{"compound": "α-Ga2O3", "space_group": "R-3c", "system": "+2% biaxial strain in the (0001) plane, other dimensions held", "method": "PBEsol", "wavenumber of the lowest-lying optical phonon at the Brillouin zone centre (negative if imaginary) [cm⁻¹]": 139.8}
{"compound": "Ga6AlP3As4", "space_group": "R3m, no. 160", "method": "SevenNet-l3i5 (machine-learned potential)", "wavenumber of the lowest-lying optical phonon at the Brillouin zone centre (negative if imaginary) [cm⁻¹]": 34.02}
{"compound": "AgCoAl", "space_group": "I4mm, no. 107", "method": "PBEsol", "wavenumber of the lowest-lying optical phonon at the Brillouin zone centre (negative if imaginary) [cm⁻¹]": 139.0}
{"compound": "Sn2ZrTiO4S2", "space_group": "I4mm, no. 107", "method": "LDA", "wavenumber of the lowest-lying optical phonon at the Brillouin zone centre (negative if imaginary) [cm⁻¹]": 66.48}
{"compound": "ScIn3N4", "space_group": "Pm-3m", "system": "-4.5% biaxial strain in the (001) plane", "method": "PBE", "wavenumber of the lowest-lying optical phonon at the Brillouin zone centre (negative if imaginary) [cm⁻¹]": -139.4}
{"compound": "PbSe", "system": "two-dimensional (2D) nanosheet", "method": "LDA", "wavenumber of the lowest-lying optical phonon at the Brillouin zone centre (negative if imaginary) [cm⁻¹]": 37.70}
{"compound": "CsBaSb4", "space_group": "Pm, no. 6", "method": "PET-OMat-S (machine-learned potential)", "wavenumber of the lowest-lying optical phonon at the Brillouin zone centre (negative if imaginary) [cm⁻¹]": 35.88}
{"compound": "YCoGe5", "space_group": "P4/mmm, no. 123", "method": "PET-OMat-S (machine-learned potential)", "wavenumber of the lowest-lying optical phonon at the Brillouin zone centre (negative if imaginary) [cm⁻¹]": -61.49}
{"compound": "K2PtCl6-type Rb2MoCl6", "method": "PBE", "wavenumber of the lowest-lying optical phonon at the Brillouin zone centre (negative if imaginary) [cm⁻¹]": 27.25}
{"compound": "MgZr2As3Cl", "space_group": "P4/mmm, no. 123", "method": "MACE-MPA-0 (machine-learned potential)", "wavenumber of the lowest-lying optical phonon at the Brillouin zone centre (negative if imaginary) [cm⁻¹]": 17.61}
{"compound": "InGaAl2N4", "space_group": "P-42m, no. 111", "method": "PBE", "wavenumber of the lowest-lying optical phonon at the Brillouin zone centre (negative if imaginary) [cm⁻¹]": 151.3}
{"compound": "SnSi7", "space_group": "P-43m, no. 215", "system": "+1% uniaxial strain along [110]", "method": "GFN1-xTB (tight binding)", "wavenumber of the lowest-lying optical phonon at the Brillouin zone centre (negative if imaginary) [cm⁻¹]": 69.97}
{"compound": "Pb2CaCl6", "space_group": "I4/mmm, no. 139", "method": "PET-MAD-S 1.6 (machine-learned potential)", "wavenumber of the lowest-lying optical phonon at the Brillouin zone centre (negative if imaginary) [cm⁻¹]": -38.94}
{"compound": "ZrTa2W2Cr", "space_group": "C2/m, no. 12", "method": "PET-OMat-S (machine-learned potential)", "wavenumber of the lowest-lying optical phonon at the Brillouin zone centre (negative if imaginary) [cm⁻¹]": 85.68}
{"compound": "Ga5P4As", "space_group": "I-4m2, no. 119", "method": "SevenNet-0 (machine-learned potential)", "wavenumber of the lowest-lying optical phonon at the Brillouin zone centre (negative if imaginary) [cm⁻¹]": 59.76}
{"compound": "epsilon-TiH2", "space_group": "I4/mmm, no. 139", "system": "+1% biaxial strain in the (110) plane", "method": "PBEsol", "wavenumber of the lowest-lying optical phonon at the Brillouin zone centre (negative if imaginary) [cm⁻¹]": 1136}
{"compound": "TiSe2O6", "space_group": "P21/c, no. 14", "method": "SevenNet-0 (machine-learned potential)", "wavenumber of the lowest-lying optical phonon at the Brillouin zone centre (negative if imaginary) [cm⁻¹]": 34.33}
{"compound": "LuF3", "space_group": "P-3m1, no. 164", "system": "-3.6% uniaxial strain along [0001], other dimensions held", "method": "SevenNet-0 (machine-learned potential)", "wavenumber of the lowest-lying optical phonon at the Brillouin zone centre (negative if imaginary) [cm⁻¹]": 77.54}
{"compound": "Pd3Ru", "space_group": "Pm-3m, no. 221", "method": "PBE", "wavenumber of the lowest-lying optical phonon at the Brillouin zone centre (negative if imaginary) [cm⁻¹]": 151.1}
{"compound": "SnSi3", "space_group": "P3m1, no. 156", "system": "-1.6% uniaxial strain along [11-20]", "method": "PET-OMAD-S (machine-learned potential)", "wavenumber of the lowest-lying optical phonon at the Brillouin zone centre (negative if imaginary) [cm⁻¹]": 60.42}
{"compound": "CaFe2TiO6", "space_group": "R3, no. 146", "method": "MACE-MPA-0 (machine-learned potential)", "wavenumber of the lowest-lying optical phonon at the Brillouin zone centre (negative if imaginary) [cm⁻¹]": 142.9}
{"compound": "GeBi2Te4", "system": "sheet, -1% biaxial strain in its plane", "method": "MACE-MPA-0 (machine-learned potential)", "wavenumber of the lowest-lying optical phonon at the Brillouin zone centre (negative if imaginary) [cm⁻¹]": 25.51}
{"compound": "Ga2SeS", "system": "two-dimensional (2D) nanosheet, -1% biaxial strain in its plane", "method": "PBEsol", "wavenumber of the lowest-lying optical phonon at the Brillouin zone centre (negative if imaginary) [cm⁻¹]": 60.31}
{"compound": "wurtzite GaP", "space_group": "P63mc, no. 186", "system": "+1.5% biaxial strain in the (0001) plane, other dimensions held", "method": "PBE", "wavenumber of the lowest-lying optical phonon at the Brillouin zone centre (negative if imaginary) [cm⁻¹]": 78.24}